DFT results

1. the gas-phase dissociative electron attachment e⁻ + CF3CH=CHCF3 → CF3CHCCF3⁻ + H, parent molecule: (E)-1,1,1,4,4,4-hexafluoro-2-butene: B2GP-PLYP-D3(BJ)//ωB97X-D3(BJ) (remark: not checked against measurements) thermodynamic threshold energy at 0 K 2.12 eV
2. cubic Al3Sc (Pm-3m), Cu in solid solution, chemical-potential range limited by precipitation of the pure elements or by vacancies forming spontaneously, without other compounds as competing phases: PBEsol on r2SCAN geometries (remark: the same calculation in r2SCAN missed its lab check) activation energy for Al-vacancy-mediated diffusion at equilibrium under Al-rich conditions, referenced to the most stable site 2.76 eV, equilibrium Ea for Al-vacancy-assisted diffusion from the ground-state site, Sc-rich 2.13 eV
3. beta-Si3N4, C_N defect, charge 0, spin 1/2, on the N site with 3 Si at a mean 1.73 Å, about C3h symmetry, nucleus: Si with 4 N at 1.73 Å, 4.32 Å from the atom with the most spin, mean of 6 alike: HSE06 Voronoi spin population of the atom 0.001 electrons
4. HfCl4 adsorbed on α-Al2O3(1-102) fluorinated to 8.2 terminal (μ1) F and 8.2 bridging F per nm², associative (non-dissociative) adsorption at 0.82 nm⁻²: r2SCAN+rVV10 (remark: not checked against measurements; partly dissociated, with a bond stretched by over 18%; the surface is metastable, as it has a lower form; at best metastable, as a reacted form is lower in r2SCAN+rVV10; a bond of the surface opens) Ead (negative values indicate attraction to the surface) -1.85 eV
5. neutral Be atom interacting with a neutral Cd atom in vacuum, for the lowest-energy unrestricted determinant found: scalar-relativistic r2SCAN (remark: spin-contaminated, so the true ground state's may differ) net unpaired electron count at an internuclear distance of 2 Å 0.00
6. wurtzite AlN doped with 37.5% Sc on the cation sites, zero stress, single Al30Sc18N48 SQS, lowest-energy unconstrained switching path found, 48 f.u. reversed: PBEsol (remark: not checked against measurements; its saddle is one of uniform reversal) switching barrier Eb 30.8 meV per formula unit
7. Si3Ge:Bi (P-4m2, [Bi] = 2.5×10²⁰ cm⁻³, 2.08% of Ge sites), chemically ordered alloy, periodic neutral impurities, r2SCAN lattice of the undoped host, spin-orbit coupling neglected: TASK on r2SCAN geometries (remark: not checked against measurements) number of conduction electrons per impurity atom 1
8. elementary step CH3C(C)C(CH3)CO* + O* → CH2C(C)C(CH3)CO* + OH* on Ru(10-15): harmonic transition-state theory on optB88-vdW//rev-vdW-DF2 (remark: the same calculation in rev-vdW-DF2 missed its lab check on barriers) 200 °C forward rate constant per site at unit coverages, log10(k/s⁻¹) 1.2, 300 °C forward rate constant per site at unit coverages, log10(k/s⁻¹) 3.1, 400 °C forward rate constant per site at unit coverages, log10(k/s⁻¹) 4.5, log₁₀(k_−1/s⁻¹), reverse step, per site with θ = 1 for each reacting adsorbate, T = 300 °C 2.2
9. gaseous NFCl2, name: dichlorofluoroamine: PBE0-D3(BJ)//ωB97X-D3(BJ) (remark: not checked against measurements) adiabatic ionization energy (AIE) 10.07 eV, vertical electron affinity 0.58 eV, adiabatic electron affinity (anion is a weakly bound complex of fragments) 2.38 eV
10. monoclinic InGaZnO4 (P2/m), H_i–Li_Zn center, Ga and Zn ordered in rows, charge +1, spin 1/2, about C1 symmetry, nucleus: Li with 1 H at 1.82 Å and 5 O at 1.85 to 2.21 Å, part of the defect, 2.01 Å from the atom with the most spin: DD-PBE0 on HSE06 geometries ⁷Li isotropic hyperfine coupling constant -3.16 MHz, ⁷Li dipolar hyperfine coupling T (A∥ = a_iso + 2T) 2.49 MHz, quadrupole coupling constant χ(⁷Li) -0.20 MHz, Voronoi spin population of the atom -0.005 electrons
11. Er-doped tetragonal (P42/nmc) HfO2 with Er on 18.8% of cation sites and compensating vacancies on 4.69% of O sites, σ = 0, single SQS configuration, Hf26Er6O61: HSE06 (remark: not checked against measurements; the tetragonal cell is distorted, and is tetragonal only on average; nearer to cubic than to tetragonal) shortest lattice parameter of the pseudocubic cell 5.117 Å, intermediate pseudocubic lattice parameter 5.125 Å, longest pseudocubic lattice constant 5.149 Å
12. α-quartz SiO2(0001) with 9.7 geminal silanols per nm², ordered monolayer of the aminosilane C12H29NSi (O-H* + R-SiMe2(NMe2) → O-SiMe2R* + HNMe2, R = octyl), 1.95 molecules per nm², 2 per cell: r2SCAN+rVV10 on rev-vdW-DF2 geometries (remark: not checked against measurements) ΔE_rxn per molecule (vs uncoated surface + gas, negative if favourable) -1.07 eV
13. organosilicate glass (SiCOH) with one methyl group to each Si (modelled as Si22C22O33H66), one CH4 molecule, at one cell's lowest site, centred 2.07 Å from the nearest atom of the undisturbed glass, closest contact H to H 2.50 Å: r2SCAN+rVV10 (remark: not checked against measurements; the glass is a bond-switching model) incorporation energy E_inc (free-gas reference, negative means bound) -0.24 eV, ZPE correction to the solution energy 0.04 eV
14. fourth transition state in the aqueous cleavage of the Si-O bond of SiF3-OSi(OH)3 (a cluster model of SiO2) by HF2⁻ with NH4⁺, 3 further explicit waters, etchant at 1 mol/L, its parts already together, associative path; at this point: Si-O breaks: B3LYP-D4/C-PCM Si-O bond distance (bond to the leaving group) 3.144 Å, absolute value of the imaginary frequency 51 cm-1
15. Cu (Fm-3m), Al-Al pair (Al on Cu's site), 108-site supercell, 3.58 Å apart, on lattice sites 3.57 Å apart, sharing 4 host neighbours: r2SCAN change in relaxation volume upon pair formation -0.2 Å3, maximum displacement d_max of the host atoms 0.03 Å, net Bader charge of aluminum 1.75 e, shortest Al-Cu interatomic distance 2.54 Å, offset Δr(Al) from the lattice site 0.00 Å
16. free-standing (100) slab of tetragonal (P42/nmc) HfO2 with 8 cation layers, hkl in the 3.6 × 3.6 × 5.2 Å cell setting, 1 HF/37 Å² adsorbed on each face: LDA on r2SCAN+rVV10 geometries (remark: not checked against measurements; it may have no barrier to the lower form; rough, as the bare film leaves this phase; only metastable) integral adsorption energy per HF, starting from the uncovered film (negative for exothermic uptake) -2.181 eV
17. gaseous TiF4(NCMe), name: (acetonitrile)tetrafluorotitanium: r2SCAN-D4//ωB97X-D3(BJ) (remark: not checked against measurements) ionization energy without geometry relaxation 12.11 eV, AIE (cation rearranges) 10.64 eV, vertical electron affinity 0.37 eV, adiabatic electron affinity (anion is a weakly bound complex of fragments) 1.15 eV, vertical detachment energy of the anion (weakly bound fragments) 2.56 eV
18. asymmetric high-angle Σ27 GB in fcc Rh (35.4°) with (1 -4 1) and (-11 -4 5) terminating planes and interstitial C, site at rank 92 of 129 in descending stability according to a machine-learned interatomic potential, solute atoms per area 1.09 nm⁻²: r2SCAN (remark: not checked against measurements) solute segregation energy with respect to the most stable solute site in bulk Rh (negative for attraction) 0.19 eV
19. wurtzite-type GaN with zinc substituted on 16.7% and silicon on 16.7% of the cation sites, (0001) monodomain film, in-plane biaxial strain +2%, a single quasi-random Ga32Zn8Si8N48 configuration: r2SCAN+rVV10 (remark: not checked against measurements) piezoelectric stress coefficient e33 1.00 C/m2, piezoelectric stress coefficient e31 -0.21 C/m2, piezoelectric stress coefficient e15 -0.18 C/m2, effective thin-film piezoelectric coefficient e31,f -0.47 C/m2
20. gaseous MoF(OH), name: fluoro(hydroxo)molybdenum: B2GP-PLYP-D3(BJ)//ωB97X-D3(BJ) (remark: not checked against measurements; a ground state's spin is unsure) EA_ad 0.93 eV, E(neutral) − E(anion) at the anion's equilibrium geometry 1.53 eV
21. Al self-diffusion along the Σ11 (113)[1-10] symmetric tilt grain boundary in fcc Al: RPBE (remark: the same calculation in r2SCAN missed its lab check) vacancy formation energy Ev^f (Al) 0.59 eV, aluminum self-interstitial formation energy 1.60 eV
22. a-In-Ga-O (cation ratio In:Ga = 3:1), O atom (neighbours Ga at 1.82 Å (which has 4 O), In at 2.05 Å (5 O), In at 2.22 Å (7 O); 2.52 Å from the defect) at an O vacancy holding two H (charge 0; as two H on metals; the missing O was bonded to 1 In and 2 Ga; nearest metals Ga at 1.8 Å, In at 2.2 Å, Ga at 2.5 Å, Ga at 2.9 Å and Ga at 3.5 Å): r2SCAN (remark: such values missed their lab check; a learned potential made the glass) ¹⁷O quadrupolar coupling constant C_Q 5.74 MHz, quadrupolar asymmetry parameter ηQ 0.14
23. bare Mo(110), Ru atom (in O2Ru; bonded to 2 O, and to 4 Mo of the surface) of reacted RuO4 (split into ORu (on Mo) and 3 × O (on Mo)), coverage 0.89 per nm²: r2SCAN on r2SCAN+rVV10 geometries (remark: other products may be lower) atoms-in-molecules (AIM) charge on Ru in the ground state 0.04 e, Bader charge of Ru with the core hole (hole charge included) -0.11 e, extra electrons in the adsorbate's Bader volumes with the core hole relative to the ground state (overestimate of charge transfer) 1.08
24. organosilicate glass (SiCOH) with two methyl groups to three Si (modelled as Si27C18O45H54), reaction Si-CH3 + HF → Si-F + CH4 of one molecule with one Si-CH3 bond, at one 1.83 Å bond picked as typical, with the attacked Si bonded to 3 O and 1 C, and the leaving C to 3 H and 1 Si at angles of 108°, 111° and 113° to the bond: transition-state theory on r2SCAN+rVV10 (remark: not checked against measurements; the glass is a bond-switching model; no tunnelling or back reaction) log10(A/s⁻¹) at 900 °C (ZPE term included in A) 12.3